| crystal | symmetry | system | theory | result |
|---|---|---|---|---|
| NaAlTi2O6 | P-3 | (0001) surface | r2SCAN | surface formation energy 0.28 J/m^2 |
| ThRuSi2 | Cmcm, No. 63 | - | r2SCAN | net spin moment 0.00 μB per atom |